compound	case	method	remark	result
polar Pca2₁ ZrO2 with cation-site fractions of 3.12% Ba and 6.25% Ta	stress-free, one quasi-random Zr29Ta2BaO64 cell	r2SCAN+rVV10	-	mean Born effective charge of Ta 6.31 e; mean Born effective charge of Zr 5.39 e; mean Born effective charge of Ba 2.91 e; mean Born effective charge of O -2.68 e
amorphous InGaZnO4 of low density (5.24 g/cm³)	O atom (bonded to 1 In, 1 Ga and 1 Zn; 2.72 Å from the defect) at interstitial H (charge -1; as a hydroxyl; nearest metals Zn at 2.5 Å, In at 2.7 Å, In at 2.7 Å, Zn at 3.1 Å and In at 3.3 Å)	r2SCAN	not checked against measurements; a learned potential made the glass; it may ionize in a larger cell; metals trap two of the electrons, and in HSE06 such forms are almost never as stable as charge +1; includes a lasting rearrangement of the glass; without the cell's charged background, about 0.2 eV higher per unit of positive charge; with the core hole its sign may differ	initial-state O 1s binding-energy shift (relative to its element's mean in the defect-free film) -0.62 eV; initial-state O 1s binding-energy shift (relative to the same atom without the defect) -0.23 eV
interstitial Ir in a-SiCN:H with 39 at.% H	charge 0, mean over cells' lowest sites	r2SCAN+rVV10 on r2SCAN geometries	not checked against measurements; the glass is a bond-switching model	solution energy (against bulk Ir) 1.88 eV; solution energy (against a free Ir atom) -5.69 eV
amorphous Si3N4 with 4.3 NH2 and 4.3 NH per nm²	reaction [C5H7O2]* + RuCpEt(CO)2 → [C5H7O2]Ru(C5H5)Et(CO)* + CO (RuCpEt(CO)2 = dicarbonyl(cyclopentadienyl)(ethyl)ruthenium) at a full inhibitor layer of acetylacetone (enol) (bound by Hacac + NH2* → C5H7O2* + NH3; 3.4 per nm²), 1.16 nm² cell	rev-vdW-DF2//r2SCAN+rVV10	not checked against measurements; its edge-sharing tetrahedra may be unusually reactive; one patch of a glass that a learned potential made; the slab has a lower form	reaction energy (from the separated reactants to the adsorbed products) 1.22 eV; reaction energy (from the separated reactants to the separated products) 1.22 eV